Calculated properties

We ran rev-vdW-DF2 on the transition state for inward diffusion of O at CoSi₂(110) with mixed Co/Si termination (1.2 O atoms per nm², between the lowest-energy surface and subsurface (depth ≤ 2.15 Å) sites) and found that its height of O above the clean surface's top atoms is -1.24 Å, its distance from O to the nearest Si is 1.71 Å, its distance from O to the nearest Co is 1.86 Å and its Bader charge of O is -1.57 e.
We ran HSE06 hybrid DFT on O interstitial near the interface of SiO₂ and Si₀.₅Ge₀.₅(001) strained to Si (Si₀.₅Ge₀.₅ side of interface 1, 1.7 Å in, coordinated by 2 Si when charged 0 and by 3 Si when charged -2) (remark: one site in one model; its depth differs with its charge; this method missed its lab check) and found that its effective correlation energy U (charge -1) is -3.84 eV.
We ran RPBE//rev-vdW-DF2 on the surface reaction SiN(CH₃)₂(ads) → N(CH₃)₂(ads) + Si(ads) on Ti₅Si₃(0001) with mixed Si/Ti termination (remark: the program warned about an electronic state) and found that its activation barrier from the adsorbed reactant is 0.82 eV.
We ran G0W0@ωB97X-D3(BJ)//ωB97X-D3(BJ) on gaseous Ru(dmpd)2 (name: bis(2,4-dimethylpentadienyl)ruthenium) (remark: not checked against measurements) and found that its binding energy of occupied level 1 (counted from the highest, with levels of like energy grouped) is 7.4 eV, its binding energy of occupied level 2 (counted from the highest, with levels of like energy grouped) is 7.6 eV, its binding energy of occupied level 3 (counted from the highest, with levels of like energy grouped) is 7.6 eV, its binding energy of occupied level 4 (counted from the highest, with levels of like energy grouped) is 8.2 eV, its binding energy of occupied level 5 (counted from the highest, with levels of like energy grouped) is 8.2 eV and its binding energy of occupied level 6 (counted from the highest, with levels of like energy grouped) is 9.3 eV.
When the Nb(CH₃)₃Cl₂* → Nb(CH₂)(CH₃)₂Cl₂* + H* step on Si-terminated NbSi₂(101̄2) at a CH₃ precoverage of 6.5 nm⁻² (surface cell area 1.53 nm²) is calculated with optB88-vdW//rev-vdW-DF2 (remark: the same calculation in rev-vdW-DF2 missed its lab check on clean surfaces' barriers; the surface itself rearranges; the barrier may be far too high, as the path may not begin at the reactant's lowest pose; the saddle has no imaginary mode on a rigid slab; the layer rearranges into a higher form than its reference, and a lower one may exist; may include a further rebuilding of the surface), the activation barrier from the adsorbed reactant is 1.19 eV.
When the gas-phase conversion of NbH₃Cl₂ to NbH₄Cl via protonolysis by H₂ with release of HCl is calculated with collision-limit rate theory on r2SCAN-D4//ωB97X-D3(BJ) (remark: the same calculation in ωB97M-V missed its lab check on rates; no saddle was found, and the real rate may be far lower), the log10 of an upper bound on the rate constant in cm³ molecule⁻¹ s⁻¹ (100 °C, high-pressure limit) is -37.1, the log10 of an upper bound on the rate constant in cm³ molecule⁻¹ s⁻¹ (200 °C, high-pressure limit) is -30.8, the log10 of an upper bound on the rate constant in cm³ molecule⁻¹ s⁻¹ (300 °C, high-pressure limit) is -26.7 and the log10 of an upper bound on the rate constant in cm³ molecule⁻¹ s⁻¹ (400 °C, high-pressure limit) is -23.9.
We ran r2SCAN+rVV10 on the reaction AsH* → As* + H* (decomposition of an adsorbed fragment; the group's H moves to a surface Ge atom that is two bonds from its site) bridging the two atoms of one dimer (Ge and Ge) on otherwise adsorbate-free Si(001)(2×1) whose topmost atomic layer is Ge (2.36 nm² supercell) (remark: this method missed its lab check on barriers; the path was followed in a higher electronic state) and found that its activation barrier is 0.97 eV and its reverse barrier is 0.71 eV.
We ran transition-state theory with Eckart tunneling on PBE0-D3(BJ)//ωB97X-D3(BJ) on the gas-phase protonolysis Al(CH₃CH(CH₃)O)(CH₃)₂ + CH₃CH₂OH → Al(CH₃CH₂O)(CH₃)₂ + CH₃CH(CH₃)OH (remark: the same calculation in ωB97M-V missed its lab check on rates; overstated, as the saddle lies below the reactants) and found that its log10 of the rate constant in cm³ molecule⁻¹ s⁻¹ (100 °C, high-pressure limit) is -9.7, its log10 of the rate constant in cm³ molecule⁻¹ s⁻¹ (200 °C, high-pressure limit) is -9.6, its log10 of the rate constant in cm³ molecule⁻¹ s⁻¹ (300 °C, high-pressure limit) is -10.0 and its log10 of the rate constant in cm³ molecule⁻¹ s⁻¹ (400 °C, high-pressure limit) is -10.7.
When the reaction Hf(MeCp)2(NH)* → Hf(MeCp)2N* + H* on Hf/N-terminated HfN(100) is calculated with r2SCAN+rVV10//rev-vdW-DF2 (remark: the same calculation in rev-vdW-DF2 missed its lab check; an adsorbate's ring lies on the surface, and has nearly left its metal), the activation barrier from the adsorbed reactant is 1.80 eV.
We ran r2SCAN+rVV10 on rev-vdW-DF2 geometries on an ordered monolayer of the carboxylic acid C12H25NO2 (R-COOH → RCOO* + ½ H2, R = 11-aminoundecyl) on clean Ta(110) (3.72 molecules/nm², 2 per cell) (remark: not checked against measurements; a carboxylate has bent over, and binds through its carbon too) and found that its reaction energy per molecule (from the uncoated surface and the gas, negative if favourable) is -4.85 eV.
We ran LAK with a full core hole on r2SCAN geometries on an O atom (neighbours Zn at 1.90 Å (which has 4 O), Zn at 1.94 Å (4 O), Zn at 1.98 Å (4 O), Zn at 1.98 Å (4 O)) in amorphous InZnO_x (In/Zn = 1/2) (no defects, quench #5, broadening = 1 eV, energy calibrated to expt. ZnO peak) (remark: not checked against measurements; a learned potential made the glass) and found that its peak cross-section of the O K-edge absorption (the only peak) is 1.28 Mb.
We ran r2SCAN meta-GGA on an O atom (bonded to 3 Ga; 3.05 Å from the defect) at an O vacancy holding one H (charge -1; as H on metal; the missing O was bonded to 2 Ga; nearest metals Ga at 1.9 Å, Ga at 2.3 Å, Zn at 2.6 Å, Ga at 2.9 Å and Zn at 3.0 Å) in amorphous In-Ga-Zn oxide (In:Ga:Zn = 1:4:1) (remark: not checked against measurements; a learned potential made the glass; metals trap two of the electrons, and in HSE06 such forms are almost never as stable as charge +1; without the cell's charged background, about 0.2 eV higher per unit of positive charge; with the core hole its sign may differ) and found that its initial-state O 1s binding-energy shift (relative to its element's mean in the defect-free film) is -0.28 eV and its initial-state O 1s binding-energy shift (relative to the same atom without the defect) is -0.29 eV.
We ran r2SCAN meta-GGA on a Si interstitial (Siᵢ) in IrO₂ (iridium dioxide) in P4₂/mnm (remark: not checked against measurements) and found that its solution energy (against bulk Si) is 0.33 eV.
When the aqueous conversion of [Ce(C6H4O2)2(C6H5O2)(OH)]³⁻ (roughly octahedral, doublet, ligand bound by 5 phenolic O, protonated at phenolic O) to [Ce(C6H4O2)3]³⁻ (octahedral, doublet, ligand bound by 6 phenolic O) (balanced by liquid water; ligand, in any protonation state: catecholate) is calculated with r2SCAN-D4/SMD//B3LYP-D4 with no outer waters (remark: not checked against measurements; Ce's f orbital was held fixed, which can move it by several kJ/mol), the standard Gibbs energy change at 25 °C is -5.5 kJ/mol.
We ran DFT (PBEsol) on the band of the wag of CH2 bonded to C and Ru (the higher in wavenumber of 2 such; one mode per cell) at the reacting site after the step O-H* + Ru(EtCp)(dmpd) → O-Ru(dmpd)* + EtCpH (dmpd = 2,4-dimethylpentadienyl) on α-cristobalite SiO2(101) with 4.9 single silanols per nm² (1.6 nm² cell) (remark: not checked against measurements; the product may have lower forms) and found that its infrared intensity (per cell, field normal to the surface) is 0.0 km/mol.
We ran PBEsol on rescaled r2SCAN geometries on the Al-F complex (substitutional Al and off-center substitutional F on two Ru sites) in hexagonal Ru in P6_3/mmc (96-site supercell, 1.86 Å apart, on lattice sites 2.65 Å apart, sharing 2 host neighbours, F beside 2 Ru) (remark: the same calculation in r2SCAN missed its lab check on indium's pairs in Cu and Ag; may include binding to the vacancy beside F; the interaction reaches far, so further shells and periodic images may matter) and found that its binding energy (positive if they attract) is 0.755 eV.
When C on As's site next to Te on As's site in CuAu-I ordered InGaAs2 in P-4m2 (In and Ga in alternate (001) planes (the real alloy is mostly random), charge 0, Cs symmetry, local vibrational mode: the 3rd highest of 3) is calculated with r2SCAN meta-GGA, the share of the mode's kinetic energy (on the defect's C) is 0.96 and the angle of the motion from the c axis (for the defect's C) is 90 degrees.
When B on C's site next to a vacancy of C in 3C-SiC in F-43m (3C polytype, charge +1, Cs symmetry, atom: the defect's B, with 4 Si as neighbours) is calculated with r2SCAN meta-GGA, the on-site force constant (stiffest axis, with all other atoms held) is 29.1 eV/Å², the on-site force constant (middle axis, with all other atoms held) is 27.3 eV/Å² and the on-site force constant (softest axis, with all other atoms held) is 20.4 eV/Å².
We ran r2SCAN+rVV10 on the etch reaction Ni(s) + PF3(g) → Ni(PF3)(g) of bulk Ni in Fm-3m and found that its overall reaction energy per atom removed is 3.09 eV.
We ran rev-vdW-DF2 on the reaction Mo(cyclo[CCHCHCHCHCH])* → Mo* + cyclo[CCHCHCHCHCH]* on Si-terminated Mo5Si3(110) (remark: this method puts whole depositions too far uphill) and found that its reaction energy (each species adsorbed separately) is 1.47 eV.
When a Zn atom (bonded to 5 O; 2.56 Å from the defect) at interstitial H (charge -1; as a hydroxyl; nearest metals Ga at 2.5 Å, Zn at 2.5 Å, Zn at 2.6 Å, Ga at 2.7 Å and In at 2.9 Å) in amorphous mixed oxide of indium, gallium and zinc in the atomic proportions 1:3:2 is calculated with r2SCAN meta-GGA (remark: such values missed their lab check; a learned potential made the glass; metals trap two of the electrons, and in HSE06 such forms are almost never as stable as charge +1; includes a lasting rearrangement of the glass), the quadrupole coupling C_Q of ⁶⁷Zn is -16.2 MHz and the field-gradient asymmetry η is 0.65.
We ran HSE06 on r2SCAN geometries on an In atom (bonded to 6 O; 3.11 Å from the defect) at interstitial H (charge -1; as a hydroxyl; nearest metals Ga at 2.4 Å, In at 2.5 Å, In at 2.6 Å, Ga at 2.9 Å and In at 3.1 Å) in amorphous In-Ga-Zn oxide (In:Ga:Zn = 3:1:1) (remark: such values missed their lab check, which had only other elements; a learned potential made the glass; it may ionize in a larger cell; metals trap two of the electrons, and in HSE06 such forms are almost never as stable as charge +1; includes a lasting rearrangement of the glass) and found that its quadrupole coupling C_Q of ¹¹⁵In is 118 MHz.
When P-for-In substitution near the interface of pseudomorphic In₀.₅Ga₀.₅As on InP(001) (distance from interface 1 into InP = 3.8 Å, 4 bonds to P) is calculated with HISS (remark: one site in one model; the same calculation in HSE06 missed its lab check), the effective correlation energy U (charge +1) is 0.13 eV and the effective correlation energy U (charge 0) is 0.79 eV.
We ran RPBE on r2SCAN geometries on a Sn-for-C substitution (Sn_C) in MoC (molybdenum monocarbide) in P6̄m2 (element-rich limits at μi = μi(pure element) or where a vacancy formation energy reaches zero, other compounds neglected) (remark: not checked against measurements) and found that its solution energy (Mo-rich, Sn from bulk Sn) is 7.78 eV and its solution energy (C-rich, Sn from bulk Sn) is 8.15 eV.